perovskite SrZrO3 with 1 Mg for Zr and 2 Ta for Zr in 8 formula units, lowest arrangement found, stress-free, space group P-1, pseudocubic axes a ≤ b ≤ c / DFT (PBEsol) (remark: not checked against measurements) / a-axis lattice constant 4.048 Å / cell length b 4.051 Å / c 4.059 Å / formula-unit volume 66.55 Å3 / average bond angle at anions shared by neighboring octahedra 157.6 degrees / largest departure of a unit-cell angle from 90° 0.3 degrees
(Hf, C)-codoped zb-Al0.67Sc0.33N (Hf on 4.17% of cation sites, C on 4.17% of anion sites), fully relaxed, single Al30Sc16Hf2C2N46 SQS / DFT (PBEsol) (remark: not checked against measurements) / a-axis lattice constant 4.564 Å
sphalerite-structure GaN:(Be,Ge) with 12.5 at.% Be and 12.5 at.% Ge relative to all cations, fully relaxed, single Ga36Be6Ge6N48 SQS / r2SCAN meta-GGA (remark: not checked against measurements) / a-axis lattice constant 4.430 Å
layered hexagonal (held flat) ZnO with Na on 25% of the cation sites and Al on 25% of the cation sites, stress-free, one quasi-random Zn24Na12Al12O48 cell / DFT-LDA (remark: not checked against measurements) / a-axis lattice constant 3.454 Å / lattice parameter c 4.238 Å
sphalerite-structure GaN:(Zn,W) with 37.5 at.% Zn and 12.5 at.% W relative to all cations, fully relaxed, single Ga24Zn18W6N48 SQS / r2SCAN meta-GGA (remark: not checked against measurements) / a-axis lattice constant 4.578 Å
HfO2:(Mg,Mo) in the polar Pca2₁ phase, on 6.25% and 6.25% of cation sites respectively, fully relaxed, single Hf28Mg2Mo2O64 SQS / r2SCAN meta-GGA (remark: not checked against measurements) / a-axis lattice constant 5.246 Å / b-axis length 5.009 Å / lattice parameter c 5.049 Å
gallium phosphide (P63mc, #186), WZ phase / DFT (PBEsol) / cell parameter a 3.835 Å / c 6.322 Å
zinc blende BeO with Mg on 41.7% of the cation sites, stress-free, one quasi-random Be28Mg20O48 cell / r2SCAN+rVV10 (remark: not checked against measurements) / a-axis lattice constant 4.110 Å
sphalerite-structure Al0.67Sc0.33N:(Zn,Si) with 8.33 at.% Zn and 8.33 at.% Si relative to all cations, fully relaxed, single Al24Sc16Si4Zn4N48 SQS / r2SCAN+rVV10 (remark: not checked against measurements) / a-axis lattice constant 4.528 Å
sphalerite-structure GaN:(Mg,Ta) with 8.33 at.% Mg and 4.17 at.% Ta relative to all cations, fully relaxed, single Ga42Mg4Ta2N48 SQS / DFT-LDA (remark: not checked against measurements) / a-axis lattice constant 4.489 Å
Sr-substituted rocksalt CaO (4 Sr_Ca per 16-f.u. cell), one quasi-random cell, stress-free, space group Fmm2, pseudocubic axes a ≤ b ≤ c / r2SCAN+rVV10 (remark: not checked against measurements) / a-axis lattice constant 4.872 Å / cell length b 4.872 Å / c 4.881 Å / formula-unit volume 28.97 Å3 / largest departure of a unit-cell angle from 90° 0.1 degrees
rutile TiO2 with 1 Ti replaced by C in a supercell of 16 formula units, stress-free, space group Cm, the ideal rutile cell's axes a ≤ b / r2SCAN+rVV10 (remark: not checked against measurements) / a-axis lattice constant 4.588 Å / cell length b 4.608 Å / c 2.947 Å / formula-unit volume 31.15 Å3 / largest departure of a unit-cell angle from 90° 0.4 degrees
Co-substituted ZnO in the layered hexagonal phase, kept flat, with Co at 4.17% cation-site occupancy, fully relaxed, single Zn46Co2O48 SQS / DFT (PBEsol) (remark: not checked against measurements) / a-axis lattice constant 3.409 Å / lattice parameter c 4.482 Å
yttrium-doped Hf0.75Zr0.25O2 in the polar Pca2_1 phase, Y on 12.5% of cation sites with compensating V_O on 3.12% of O sites, fully relaxed, single Hf21Zr7Y4O62 SQS / r2SCAN meta-GGA / a-axis lattice constant 5.268 Å / b-axis length 5.079 Å / lattice parameter c 5.130 Å
dititanium nitride (P42/mnm, #136), anti-rutile-type structure / r2SCAN meta-GGA / cell parameter a 4.935 Å / c 3.022 Å [observed: a = 4.945, c = 3.034 Å (rutile)]
(Sc, P) co-doped anatase TiO2 (1 Sc_Ti + 1 P_Ti in 16 f.u.), minimum-energy configuration among those examined, symmetry P1, at zero applied stress, ideal anatase axes ordered a ≤ b / DFT-LDA (remark: not checked against measurements) / a-axis lattice constant 3.678 Å / cell length b 3.788 Å / c 9.620 Å / formula-unit volume 33.51 Å3 / largest departure of a unit-cell angle from 90° 0.1 degrees